Computed values

Formula  Symmetry  Case  Theory  Remark  Result
gaseous V(NH2)2  -  name: diamidovanadium  ωB97M-V//ωB97X-D3(BJ)  not checked against measurements  vertical ionization potential 7.23 eV; adiabatic ionisation energy 6.96 eV
α-cristobalite SiO2(101) with 4.9 Si-CH3 per nm²  -  band of the Si-C stretch of CH3 bonded to Si (mixed with the motion of the slab's own bonds; 8 modes per cell), 1.6 nm² cell  r2SCAN+rVV10  not checked against measurements; less sure, as it couples to atoms that were held  per-cell infrared absorption intensity for light polarized normal to the surface 120 km/mol
O2 on S's site in free-standing monolayer 1T-ZrS2  -  -  HSE06  the same atoms are lower as another defect; such sites, shapes and spins missed their lab check  total magnetic moment (spin only) in charge state +2 0.0 μ_B; total magnetic moment (spin only) in charge state +1 1 μ_B; total magnetic moment (spin only) in charge state 0 0.0 μ_B; total magnetic moment (spin only) in charge state -2 0.0 μ_B
anatase TiO2  -  N_O center, in its lowest form at each charge  DD-r2SCAN  not checked against measurements  defect relaxation volume in charge state -1 at E_F = E_VBM 1.7 Å³; relaxation volume in charge state -1 with the Fermi level at the conduction band minimum 1.9 Å³; change in formation energy per unit tensile biaxial strain in the (001) plane for charge state -1 with the Fermi level at the valence band maximum -83 meV/%; strain derivative of the defect formation energy for uniaxial stress along [100] (tensile strain positive), charge state -1, E_F at the VBM, minimum over defect orientations -55 meV/%; maximum strain derivative of the defect formation energy over orientations, uniaxial tension along [100], charge state -1, Fermi level at the VBM -11 meV/%
clean cobalt (0001) versus OH-terminated amorphous SiO2 (4.1 OH/nm²)  -  initial uptake of WCl5 with no inhibitor, precursor at 10 Pa  transition-state theory on optB88-vdW//r2SCAN+rVV10 (no better than guessing on published processes)  r2SCAN+rVV10 missed its lab check on sticking probabilities; first steps on ideal surfaces, not a film's selectivity; one patch of a glass that a learned potential made; the slab has a lower form; this approach missed its lab check on selectivity; uptake on Co(0001) may be too high  log10 of the uptake rate ratio of Co(0001) to SiO2 at 250 °C 0.1; log10 of the uptake rate ratio of Co(0001) to SiO2 at 400 °C 0.7; log10 of the uptake rate ratio of Co(0001) to SiO2 at 550 °C 1.2
an α-In2Se3-type monolayer of Ga2S3  -  at -1% biaxial strain, in a form that is polar, but stacked as AbBaC, on the polar form's lattice  PBEsol  not checked against measurements  energy difference ΔE with respect to the polar phase 8.78 meV per 5-atom cell
reaction Rh(CH2CHCH2)(CO)2* + O* → Rh(CO)2* + CH2CH(CH2)O* on the Rh(211) surface  -  -  r2SCAN+rVV10//rev-vdW-DF2  this method puts whole depositions too far uphill; the slab's lower magnetic state isn't used  energy change of the surface reaction, each species adsorbed on its own 1.00 eV
zinc-blende GaAs  F-43m  vacancy of Ga, charge -1, spin 1, about C3v symmetry, nucleus: Ga with 4 As at 2.46 to 2.48 Å, 2.46 Å from the atom with the most spin, mean of 6 alike  PBEsol on HSE06 geometries  probably depends on the cell's size  local spin population from Voronoi analysis 0.023 electrons
*CH2CH → *C2H2 + *H over Pt(111)  -  -  harmonic transition-state theory on optB88-vdW//rev-vdW-DF2  the same calculation in rev-vdW-DF2 missed its lab check on barriers  log10 of the forward rate coefficient in s⁻¹ at 200 °C 4.8; log10 of the forward rate coefficient in s⁻¹ at 300 °C 6.3; log10 of the forward rate coefficient in s⁻¹ at 400 °C 7.3; 300 °C reverse rate constant per site at unit coverages, log10(k/s⁻¹) 5.7
aqueous oxidation of the Si-H bond of Si(OSiH3)(SiH3)2-H (a cluster model of silicon's native oxide) by HO2⁻  -  3 further explicit waters, etchant at 1 mol/L, multistep oxidation  ωB97M-V/SMD//B3LYP-D4  this method missed its lab check; no saddle was found, so a constrained structure stands in for it  ΔE_elec of TS1 (Si-O formation) vs. separated reactants -34.7 kJ mol⁻¹
amorphous HfO2 with 6.7 OH per nm²  -  tricarbonyl(trimethylenemethane)ruthenium adsorbed on a full inhibitor layer of acetylacetone (enol) (bound by Hacac + OH* → C5H7O2* + H2O; 3.3 per nm²), 1.19 nm² cell, gas at 10 Pa  transition-state theory on ωB97M-V//r2SCAN+rVV10  not checked against measurements; one patch of a glass that a learned potential made; with estimated vibrations  log10(equilibrium coverage) of the molecularly adsorbed species at 250 °C, as a fraction of sites and with reactions neglected -8.6
lutetium-doped wurtzite AlN (8.33% of cation sites)  -  (0001) film at 0% biaxial strain, one quasi-random Al44Lu4N48 cell, single domain  LDA  not checked against measurements  piezoelectric coefficient e33 1.85 C/m2; piezoelectric coefficient e31 -0.71 C/m2; piezoelectric coefficient e15 -0.35 C/m2; clamped-film piezoelectric coefficient e31,f -1.42 C/m2
Si(110) surface with each topmost Si atom capped by one hydrogen atom  -  reaction Si-H* + SiCl4 → Si-Cl* + SiHCl3, 1.25 nm² cell, gas at 10 Pa  transition-state theory on rev-vdW-DF2//r2SCAN+rVV10  this method missed its lab check on sticking probabilities  Arrhenius activation energy for reaction from the adsorbed state (250 °C) 1.81 eV; common logarithm of the forward reaction rate coefficient (per second, from the adsorbed state) at 250 °C -5.5; log10(k_−1/s⁻¹) for the reverse step at 250 °C -6.8; log10 of the reaction probability at 250 °C -19.3
the gas-phase reaction BiH2(OtBu) → BiH2 + OtBu  -  -  CCSD(T)//PBE0-D3(BJ)  not checked against measurements  bond dissociation enthalpy, ΔH_298 236.8 kJ mol⁻¹
zinc-blende-type GaN alloyed with Zn and Si at cation fractions of 12.5% and 12.5%, respectively  -  stress-free, one quasi-random Ga36Zn6Si6N48 cell  r2SCAN+rVV10  -  average volume per cation 22.12 Å³
OH-covered Cu2O(100) (5.6 bridging OH per nm²), a model for native Cu oxide  -  reaction O-H* + Hf(NMe2)4 → O-Hf(NMe2)3* + HNMe2 (Hf(NMe2)4 = tetrakis(dimethylamido)hafnium) at a full inhibitor layer of 3-hexyne (bound by hexyne + H* → C6H11*; 2.8 per nm²), less one molecule per cell,, 1.43 nm² cell, gas at 10 Pa  transition-state theory on r2SCAN+rVV10  not checked against measurements; with estimated vibrations  log10 of the net rate per site in s⁻¹ at 150 °C, ignoring competing reactions -3.6; log10 of the net rate per site in s⁻¹ at 250 °C, ignoring competing reactions -4.2; log10 of the net rate per site in s⁻¹ at 350 °C, ignoring competing reactions -4.6
Al(C2H5)3* on RuAl(100) (Al-terminated) with 15.8 O per nm² pre-adsorbed  -  1.07 nm² cell  optB88-vdW//rev-vdW-DF2  the same calculation in rev-vdW-DF2 missed its lab check on clean surfaces; the surface itself rearranges; an adsorbed state may be short-lived; it may split as it lands; may include a further rebuilding of the surface  chemisorption or physisorption energy (negative if bound) -2.25 eV; ΔΔE_ads vs. clean surface (positive = weaker binding) -0.56 eV
interstitial H near the interface of amorphous HfO2 on amorphous SiO2  -  2.5 Å into the amorphous SiO2 from interface 2, bonded to 1 O at charge +1, bonded to 1 Si at charge -1  r²SCAN  one site in one model; shallow levels aren't counted; includes a wider rearrangement of the stack  thermodynamically stable charge state with E_F at the valence band maximum of amorphous HfO2 1 e; stable charge state with the Fermi level at the conduction band minimum of a-HfO2 -1 e
pseudomorphic In0.5Ga0.5P/GaAs(001)  -  mean line of the regular Ga atoms inside the In0.5Ga0.5P in a stack  PBEsol ΔSCF on HSE06 geometries  one small model of the interface; the alloy is an ordered stand-in; includes this model's interface dipole  Ga 2p CLS vs. mean BE inside GaAs 0.14 eV
a Si dangling bond (backed by two Si and one O) near the interface of HfO2/SiO2 on Si(001)  -  0.6 Å into the Si from interface 1, the upper (001) face of Si against SiO2  r²SCAN  one site in one model; the same calculation in HSE06 failed its lab check  effective correlation energy U_eff at charge state 0 0.96 eV
adsorbed AlH(CH3)2I on the Al-terminated γ-TiAl(110) surface  -  -  rev-vdW-DF2  an adsorbate has partly split; some starts fell apart, so it may be short-lived  net Bader charge of the adsorbate -1.77 e; ΔΦ_ads at an area of 1.37 nm² per adsorbate -0.26 eV; harmonic ν_max of the adsorbate 3006 cm^-1
a Si dangling bond (backed by three O) near the interface of SiO2 on Si0.5Ge0.5(001) strained to Si  -  3.6 Å into the amorphous SiO2 from interface 2, total charge 0, reaction: Si• + HF → Si-F + H  r2SCAN+rVV10  one path at one site in one model; the released atom ends up bonded, not free; more than one step, with one saddle converged; not checked against measurements  apparent activation energy relative to the separated neutral dangling bond and gas-phase HF 0.43 eV
alpha-Al2O3  -  As_i center, with the pure elements as reservoirs  HSE06  a lower state may be missing; the guest may have taken a host atom's site; not checked against measurements  energy of formation for net charge -3 with the electron chemical potential at the VBM 29.61 eV
aqueous-phase transformation of octahedral [AlF(OH)(H2O)4]⁺ (S = 0) into trigonal bipyramidal [AlF(OH)(H2O)3]⁺ (S = 0)  -  balanced by liquid water  r2SCAN-D4/SMD//B3LYP-D4 with no outer waters  not checked against measurements  standard Gibbs energy change at 25 °C 13.1 kJ mol⁻¹